Computed values

[r²SCAN+rVV10//rev-vdW-DF2] CHOH on acac-precovered Rh(111) (1.9 acac/nm²), 1.57 nm² cell, acac: acetylacetonate (remark: the same calculation in rev-vdW-DF2 missed its lab check on clean surfaces; the slab's lower magnetic state isn't used): reaction energy to form it from the gases CH₄, H₂O and H₂ = 1.14 eV
[HISS] Ga on Si's site near the interface of amorphous SiO2 on amorphous InGaZnO4, 1.0 Å into the amorphous SiO2 from interface 2, at a site bonded to 4 O, Fermi level at the VBM of amorphous InGaZnO4, against α-Ga and Si (remark: one site in one model; a hybrid's energy for a metal is a doubtful reference; not checked against measurements): defect formation energy E_f for q = +1 = 3.33 eV, defect formation energy E_f for q = 0 = 5.43 eV, defect formation energy E_f for q = -1 = 6.57 eV
[rev-vdW-DF2] Co(CH₃C(O)CC(CH₃)O)/CoSi₂(110) (Co/Si-terminated) (remark: this method missed its lab check): formation energy (reference phases: Co(s), CH₄(g), H₂O(g), H₂(g)) = 3.33 eV
[HSE06] H_i point defect near the interface of a-Al₂O₃ on a-Si₃N₄, 4.6 Å into the amorphous Al2O3 from interface 1, bonded to 1 O at charge +1, bonded to 1 Al at charge -1, Fermi level at the VBM of amorphous Si3N4, against H2 molecules (remark: one site in one model; its depth differs with its charge; not checked against measurements): defect formation energy E_f for q = +1 = -0.98 eV
[HISS] H interstitial near the SiO₂/4H-SiC(112̄0) interface, 2.2 Å into the amorphous SiO2 from interface 1, bonded to 1 O at charge +1, bonded to 1 O at charge -1, Fermi level at the VBM of 4H-SiC, against H2 molecules (remark: one site in one model; includes a wider rearrangement of the stack; the defect moves or rebonds away from this site; its depth differs with its charge; not checked against measurements): defect formation energy E_f for q = +1 = -4.54 eV
[optB88-vdW//rev-vdW-DF2] F-precovered Ru(0001) (11.8 F per nm²) with adsorbed CH₃CH₂O, 1.02 nm² cell (remark: the same calculation in rev-vdW-DF2 missed its lab check on clean surfaces): reaction energy to form it from the gases CH₄, H₂O and H₂ = 1.07 eV, ΔE_ads relative to the clean surface (positive = weaker adsorption) = 0.44 eV
[RPBE//rev-vdW-DF2] COOH adsorbed on Mo(110) precovered with 1.7 C6H6 per nm², 1.75 nm² cell (remark: the same calculation in rev-vdW-DF2 missed its lab check on clean surfaces): reaction energy to form it from the gases H₂O, CH₄ and H₂ = 1.58 eV
[r2SCAN] O_i point defect near the interface of a-HfO₂ on a-Al₂O₃, 1.5 Å into the amorphous Al2O3 from interface 1, bonded to 2 O at charge +2, bonded to 2 Al + 1 Hf at charge -2, Fermi level at the VBM of amorphous HfO2, against O2 molecules (remark: one site in one model; not checked against measurements): defect formation energy E_f for q = +1 = 0.86 eV, defect formation energy E_f for q = 0 = 0.18 eV